DFT results

Calculations on YCu8In3 [R3m, #160] with DFT (r2SCAN) yield a n(Y 4d) per atom summed over filled states of 2.4, a centroid of the occupied Y 4d PDOS (EF = 0) of -2.84 eV, a n(Cu 3d) per atom summed over filled states of 9.7, a centroid of the occupied Cu 3d PDOS (EF = 0) of -3.09 eV, a n(In 5s) per atom summed over filled states of 1.2 and a centroid of the occupied In 5s PDOS (EF = 0) of -5.91 eV.
Calculations on K2Sc2Sb2O [I4/mmm, #139] with r2SCAN+rVV10 yield an orbital-resolved DOS at EF for Sc 3d (eV⁻¹ per Sc atom) of 0.025, an orbital-resolved DOS at EF for Sb 5s (eV⁻¹ per Sb atom) of 0.00, an orbital-resolved DOS at EF for Sb 5p (eV⁻¹ per Sb atom) of 0.028 and an orbital-resolved DOS at EF for O 2p (eV⁻¹ per O atom) of 0.003.
With r2SCAN+rVV10, we obtain for C10H6F3LiN6 [P-1] a CBM effective mass of 26.00 m0.
Calculations on Zr2RhIn [P4/mmm] with DFT (r2SCAN) yield an ε2 at 3 eV excluding the intraband (Drude) term of 15 and an ε2 at 5 eV excluding the intraband (Drude) term of 16.
With r2SCAN+rVV10, we obtain for Cs3CaGe2Br9 [P-3m1, #164] a Vzz(Ca) of -0.041 ×10²¹ V/m², a η of the EFG at Ca of 0.00, a size of the Ca NMR quadrupolar coupling CQ of 0.040 MHz, a highest Ca NQR frequency of 0.009 MHz, a Vzz(Ge) of 0.145 ×10²¹ V/m² and a η of the EFG at Ge of 0.00.
With DFT (r2SCAN), we obtain for lanthanum tantalum oxynitride [Fmmm, #69] a size of the Ta NMR quadrupolar coupling CQ of 2263 MHz, a highest Ta NQR frequency of 485 MHz, a Vzz(O) of 1.69 ×10²¹ V/m², a η of the EFG at O of 0.79, a size of the O NMR quadrupolar coupling CQ of 1.04 MHz and a highest O NQR frequency of 0.286 MHz.
With r2SCAN+U, we obtain for Sr2Mn3O8 [C2/m, #12] a C44 of 75.0 GPa, a C55 of 74.2 GPa, a C66 of 23.7 GPa, a C15 of 2.1 GPa, a C25 of 3.3 GPa and a C35 of -7.2 GPa.
With r2SCAN+rVV10, we obtain for Gd5CoSb2 [Pnma] a shortest Gd–Co distance of 2.68 Å and a shortest Gd–Sb distance of 3.15 Å.
With r2SCAN+rVV10, we obtain for Ni2PTe2 [P63/mmc] an ε2 at 0.5 eV excluding the intraband (Drude) term of 22, an ε2 at 0.75 eV excluding the intraband (Drude) term of 21, an ε2 at 1 eV excluding the intraband (Drude) term of 23, an ε2 at 1.25 eV excluding the intraband (Drude) term of 24, an ε2 at 1.5 eV excluding the intraband (Drude) term of 23 and an ε2 at 2 eV excluding the intraband (Drude) term of 22.
With DFT (r2SCAN), we obtain for PdSb2O4 [P4/ncc] a Vzz(Sb) of -36.1 ×10²¹ V/m², a η of the EFG at Sb of 0.47, a size of the Sb NMR quadrupolar coupling CQ of 474 MHz, a highest Sb NQR frequency of 137 MHz, a Vzz(O) of -8.90 ×10²¹ V/m² and a η of the EFG at O of 0.23.
With DFT (r2SCAN), we obtain for Ba4RhPd [P21/c, #14] a Vzz(Rh) of -1.75 ×10²¹ V/m², a η of the EFG at Rh of 0.93, a Vzz(Pd) of -3.62 ×10²¹ V/m², a η of the EFG at Pd of 0.66, a size of the Pd NMR quadrupolar coupling CQ of 57.8 MHz and a highest Pd NQR frequency of 16.2 MHz.
With DFT (r2SCAN), we obtain for K5BiO5 [C2] a Vzz(Bi) of 10.8 ×10²¹ V/m², a η of the EFG at Bi of 0.74, a size of the Bi NMR quadrupolar coupling CQ of 110 MHz and a highest Bi NQR frequency of 17.5 MHz.